Computed values

- tetragonal Ca2ScVO6 (I4/m, tetragonal), under biaxial strain of -2% in the (001) plane: r2SCAN+rVV10 (remark: doubtful) m_e* 1.09 mₑ
- hexagonal MoSeTe (P-6m2, hexagonal): rev-vdW-DF2 m_e* 0.70 mₑ
- TiO2(B) (C2/m, monoclinic), (100) plane strained biaxially by +1.5%, remaining dimensions unchanged: GFN1-xTB (tight binding) (remark: doubtful) m_e* 2.61 mₑ [observed: unstrained TiO2 (anatase, I41/amd): electron mass 1 m_e (single crystal)]
- SrPbTi2O6 (P4/mmm), +2% biaxial strain in the (001) plane, other dimensions held: r2SCAN+rVV10 m_e* 0.69 mₑ
- anti-K2NiF4-type Ca4Sb2O, under biaxial strain of +1.6% in the (001) plane: GGA-PBEsol m_e* 0.22 mₑ
- Mo4Se7S, two-dimensional structure, isotropic in-plane strain of +1%: GGA-PBEsol m_e* 0.51 mₑ
- rhombohedral InGaAl2O6 (R3, rhombohedral), under biaxial strain of -3.6% in the (0001) plane: SCAN m_e* 0.35 mₑ
- CaSrTi2O6 (Amm2), -3% biaxial strain in the (001) plane, other dimensions held: DFT-LDA m_e* 0.49 mₑ
- monoclinic Li4TiCO6 (C2, monoclinic), under biaxial strain of -2% in the (001) plane: GGA-PBEsol (remark: doubtful) m_e* 4.60 mₑ
- rhombohedral Zn5S4Se (R3m, rhombohedral), -2.25% strain along [11-20], no Poisson relaxation: PBE+D3(BJ) m_e* 0.16 mₑ
- rhombohedral PbSrZr2O6 (R3m, rhombohedral), keeping the PbCaZr2O6 lattice: GGA-PBEsol m_e* 0.46 mₑ
- monoclinic W4S3Se5 (Cm, monoclinic), under biaxial strain of +0.75% in the (100) plane: DFT-LDA (remark: doubtful) m_e* 0.49 mₑ
- InAlSe3 (Cm): vdW-DF-cx m_e* 0.36 mₑ
- monoclinic Li4Cl3Br (C2/m, monoclinic), under biaxial strain of -2.4% in the (010) plane: GGA-PBEsol m_e* 0.45 mₑ
- rhombohedral ScAlO3 (R32, rhombohedral), under biaxial strain of +0.75% in the (11-20) plane: GGA-PBEsol m_e* 1.73 mₑ
- monoclinic W4S5Se3 (Pm, monoclinic), (001) plane strained biaxially by +3%, remaining dimensions unchanged: DFT-LDA m_e* 0.42 mₑ
- Zn3Pb5O8 (Imm2): vdW-DF-C09 (remark: doubtful: it relaxed to a cell whose proportions differ from the given one's by over 8%) m_e* 0.44 mₑ
- monoclinic Pb7Bi4Se13 (C2/m, monoclinic): r2SCAN+rVV10 m_e* 0.16 mₑ
- monoclinic Pb3CdSe4 (C2/m, monoclinic), under biaxial strain of +1.5% in the (100) plane: r²SCAN m_e* 0.21 mₑ
- CaMgFeH6 (F-43m): GGA-PBEsol m_e* 0.88 mₑ
- trigonal LaScAl2O6 (P-3m1, trigonal): GGA-PBE m_e* 0.41 mₑ
- clinopyroxene MgGeO3, [001] axis strained uniaxially by +1.2%: DFT-LDA m_e* 0.35 mₑ
- orthorhombic Al3AsSb2 (Imm2, orthorhombic): RPBE m_e* 0.09 mₑ
- rhombohedral Li8SnO6 (R-3, rhombohedral): GGA-PBE m_e* 0.62 mₑ
- rhombohedral Na2TaNbO6 (R-3, rhombohedral): mBJ (remark: doubtful) m_e* 0.64 mₑ
- Cd2HgZnS4 (P3m1): GGA-PBE m_e* 0.09 mₑ
- orthorhombic LiCuO (Cmme, orthorhombic): GGA-PBEsol m_e* 0.47 mₑ
- rh-In2O3, +1.5% shear, axes [1-100] and [0001]: DFT-LDA m_e* 0.15 mₑ [observed: unstrained In2O3 (Ia-3): electron mass 0.3 m_e (density-of-states)]
- tetragonal Hf2GeSiO8 (I-4m2, tetragonal), keeping the Hf2SnSiO8 lattice: GGA-PBEsol m_e* 0.51 mₑ
- rhombohedral AgNa7O4 (R-3m, rhombohedral): GGA-PBEsol m_e* 0.44 mₑ
- In8TeSSe6 (Cm), -1.6% biaxial strain in the (100) plane: r2SCAN+D3(BJ) m_e* 0.14 mₑ
- cubic Tl3BiF6 (Fm-3m, cubic), at 1 GPa: GGA-PBE m_e* 0.81 mₑ